GaCuYCa [F-43m, No. 216] was studied in r2SCAN+rVV10, where its formation energy equals -0.36 eV/atom.

Within WC, NbTiN [P4/nmm, No. 129] is found to have a density of states within about 0.4 eV of the Fermi level of 0.584 states/eV per atom.

GaIr7 [Fm-3m, No. 225] was studied in HSE12, where its calculated band gap equals 0.00 eV.

Within DD-RSH-CAM, Al4SrS7 [C2/c, No. 15] is found to have a calculated band gap of 4.77 eV.

Si2S3O [C2, No. 5] (under biaxial strain of +1% in the (010) plane) was studied in WC, where its calculated smallest direct gap equals 3.289 eV.

Within HSE, ordered Si0.375Ge0.625 [Amm2, No. 38] is found to have a calculated band gap of 0.82 eV.

ordered KLiSe0.5Te0.5 [P4mm, No. 99] (+1.2% strain applied along the [110] axis) was studied in PET-OMat-S (machine-learned potential), where its energy relative to the unstrained cell equals 0.454 meV/atom and its uniaxial stress, positive in tension equals 0.437 GPa.

BiCs2OF5 [I4mm, No. 107] was studied in GW (G0W0 from r2SCAN), where its calculated band gap equals 5.20 eV.

Within HSE, Zn3Be2Se3TeS [Cm, No. 8] is found to have a calculated smallest direct gap of 2.985 eV.

Within r²SCAN, Pb2Cs2STe2 [C2/m, No. 12] is found to have a volume of 44.6 Å³/atom.

ordered MgS0.6Se0.2Te0.2 [Imm2, No. 44] was studied in GGA-PBEsol, where its calculated band gap equals 1.60 eV.

Sc2Sr3O6 [I4/mmm, No. 139] (under biaxial strain of +2.4% in the (001) plane) was studied in r²SCAN, where its strain normal to the (001) plane equals -1.499 %.

Within MACE-MPA-0 (machine-learned potential), AlCuNi2 [I4/mmm, No. 139] is found to have a shear modulus (Hill average) of 70.48 GPa, a Young's modulus (Hill average) of 184.9 GPa, an energy relative to the P4/mmm structure of 8.01 meV/atom, a Poisson's ratio (Hill average) of 0.312, a longitudinal speed of sound in a polycrystal of 5.904 km/s and a transverse speed of sound in a polycrystal of 3.088 km/s.

Within GGA-PBEsol, scandium vanadate [Cmcm, No. 63] (remark: doubtful) is found to have a hole mass (harmonic mean over directions) of 1.942 m_e.

cristobalite-type PNO [I2_12_12_1, No. 24] (-1.6% strain applied along the [100] axis) was studied in r2SCAN+D4 (remark: without LO-TO splitting), where its highest zone-center phonon equals 1273 cm-1.

Within HSE, In3ZnSbTe4 [P1, No. 1] (in the unit cell of ZnIn3AsTe4) is found to have a calculated smallest direct gap of 1.580 eV.